Simulation summary

HSE06 run on monoclinic HfO2 in P21/c, no. 14, nearest-neighbor Ti(Hf)–Zr(Hf) pair, charge -2, spin 1, about C1 symmetry, nucleus: Hf with 7 O at 2.05 to 2.25 Å, 4.02 Å from the atom with the most spin finished: net spin on the atom (in its Voronoi cell) = 0.004 electrons, net d spin on the atom (in its PAW sphere) = 0.004 electrons
DD-PBE0 on HSE06 geometries run on 4H-SiC in P63mc, vanadium (V, which isn't a vacancy) on Si's site, 4H polytype, charge 0, spin 1/2, on the quasi-cubic site of Si, about Cs symmetry, nucleus: Si with 4 C at 1.87 to 1.89 Å, 3.09 Å from the atom with the most spin, mean of 2 alike, the higher in isotropic coupling's size of 2 such finished: net spin on the atom (in its Voronoi cell) = 0.007 electrons